Simulation summary

An O atom (bonded to H and C) of intact adsorbed hexafluoroacetylacetone (enol) on bare Si0.5Ge0.5(100), with buckled dimers (p(2×2)) (coverage 0.82 per nm²) was studied in HSE06 ΔSCF on r2SCAN+rVV10 geometries (remark: not checked against measurements; one random arrangement of the alloy), where its core-level O 1s binding-energy shift (relative to O bonded to H and C in gaseous Hhfac) equals -2.60 eV.
Within HSE06 ΔSCF on r2SCAN+rVV10 geometries, an O atom (bonded to C and Al, and to Al of the surface) of intact adsorbed AlMe2(OiPr) on amorphous Al2O3 with a surface OH density of 7.2 nm⁻² (surface concentration Γ = 0.90 nm⁻²) (remark: not checked against measurements; one small patch, and a learned potential made the glass; the surface is metastable, as it has a lower form; a bond of the surface opens) is found to have an O 1s core-electron binding energy shift (ΔCEBE) from O bonded to both C and Al in an isolated (CH3)2AlOCH(CH3)2 molecule of 0.36 eV.
An O atom (in ClH3MoO3; bonded to H and Mo; donating an H bond to O) of the adsorbed product of the step O-MoCl2(OH)2* + H2O → O-MoCl(OH)3* + HCl (earlier: MoCl5 binds at O-H and loses Cl as HCl, then H2O replaces the grafted group's Cl with OH, releasing HCl (twice)) on OH-terminated α-cristobalite SiO2(101) bearing 4.9 single Si–OH groups per square nanometer (surface concentration Γ = 0.61 nm⁻²) was studied in PBEsol ΔSCF on r2SCAN+rVV10 geometries (remark: not checked against measurements; the product may have lower forms), where its ΔEB(O 1s) relative to O bound to 2 H in H2O(g) equals -2.56 eV.
An O atom (bonded to C, and to Si of the surface) of intact adsorbed acetylacetone (enol) on bare Si(100), with buckled dimers (p(2×2)) (coverage 0.85 per nm²) was studied in HSE06 ΔSCF on r2SCAN+rVV10 geometries (remark: not checked against measurements; at best metastable, as a reacted form is lower), where its core-level shift (CLS) of O 1s with respect to O bound to C in the free acetylacetone molecule equals -0.32 eV.